1. the reaction SiCl2F* → SiClF* + Cl* on Si-terminated IrSi(011) (axes b < a < c): rev-vdW-DF2 Si-Cl distance in the transition state (breaking bond) 2.43 Å, magnitude of the transition state's imaginary frequency (rigid slab) 44 cm-1, net Bader charge on the adsorbate in the transition state 0.04 e, zero-point correction to the forward barrier -0.01 eV
2. the reaction MoOCl* → MoO* + Cl* on Mo(110): RPBE//rev-vdW-DF2 activation barrier from the adsorbed reactant 0.45 eV
3. In2O3 in the amorphous state, O atom (of those within 4 Å) whose 1s level changes most at an O vacancy (charge 0): LAK ΔSCF on r2SCAN geometries (remark: not checked against measurements; a learned potential made the glass; most sites may ionize in a larger cell; some sites aren't minima in HSE06; some sites include a lasting rearrangement of the glass) core-level O 1s binding-energy shift (relative to its element's mean in the defect-free film, mean over 12 sites) 0.06 eV, core-level O 1s binding-energy shift (relative to its element's mean in the defect-free film, lowest of 12 sites) -0.33 eV, core-level O 1s binding-energy shift (relative to its element's mean in the defect-free film, highest of 12 sites) 0.44 eV, scatter (1σ) of the core-level O 1s binding-energy shift (over 12 sites) 0.29 eV, core-level O 1s binding-energy shift (relative to its element's mean in the defect-free film, mean over the 5 sites where it's bonded to 3 In) -0.03 eV, core-level O 1s binding-energy shift (relative to its element's mean in the defect-free film, mean over the 7 sites where it's bonded to 4 In) 0.13 eV
4. low-cristobalite SiO2 (101) facet terminated by single silanols at 4.9/nm², C atom (in C9H24HfN3O3; bonded to 2 H, N and C; one of 2 alike) of the adsorbed product of the step O-Hf(NEtMe)3* + O3 → O-Hf(NEtMe)2(NMeCHMe-OOOH)* (earlier: Hf(NEtMe)4 binds at O-H and loses NEtMe as HNEtMe), coverage 0.61 per nm²: r2SCAN ΔSCF on r2SCAN+rVV10 geometries (remark: not checked against measurements; the product may have lower forms) core-level C 1s binding-energy shift (relative to C bonded to 2 H, N and C in gaseous Hf(NEtMe)4) -0.08 eV, initial-state part of the C 1s shift (relative to C bonded to 2 H, N and C in gaseous Hf(NEtMe)4) 0.45 eV, final-state (screening) part of the C 1s shift (relative to C bonded to 2 H, N and C in gaseous Hf(NEtMe)4) -0.53 eV